| formula | system | functional | remark | Cu 2p3/2 core-level binding energy (CLBE, Fermi-level reference, aligned to one measured peak) [eV] | Cu 2p3/2 binding energy shift relative to the substrate peak [eV] |
|---|---|---|---|---|---|
| bare Cu(111) | surface Cu atom (bonded to 9 Cu, and to La of the adsorbate; level with the adsorbate-free surface's top heavy atom; one of 4 alike) beside reacted LaCp3 (split into C10H10La (on Cu) and C5H5 (on Cu)), coverage 1.14 per nm² | PBEsol ΔSCF on r2SCAN+rVV10 geometries | its lab check passed, but had no case like this; other products may be lower | 932.62 | -0.19 |